| Crystal | Case | Method | QTAIM charge of the reacting Cu atom at the transition state [e] | QTAIM charge of the reacting O atom at the transition state [e] | QTAIM charge of the reacting H atom at the transition state [e] |
|---|---|---|---|---|---|
| bare Cu(111) | reaction EtOH → OEt* + H* (by O-H scission; EtOH = ethanol), 0.88 nm² cell | r²SCAN+rVV10 | 0.18 | -1.08 | 0.10 |